Simulation summary

Compound, Space group, Case, Theory, Result
ordered In0.8Ga0.2As(100) surface, Imm2, 4.3 Å film, PBEsol, electron affinity 3.55 eV
TaW2SnSe3S5, P3m1, "neutral Se vacancy (next to 3 W), 48-atom cell", PBE+D3(BJ), mean outward shift of the defect site's first shell of neighbours -0.038 Å; largest shift of a host atom 0.376 Å
PbSnSTe, R3m, "(11-20) surface, 6.5 Å film", HSE06, ionization energy 4.58 eV
HfTiN, Cmmm, "neutral Ti vacancy, 24-atom cell, from the pure elements", PBEsol, formation energy 3.72 eV